First-principles data

DFT-HSE06 gives tetragonal bismuth oxide bromide in P4/nmm, No. 129 a theoretical Eg of 3.27 eV. When it is measured, the optical gap is 2.64 eV (powder, indirect, diffuse reflectance Tauc plot).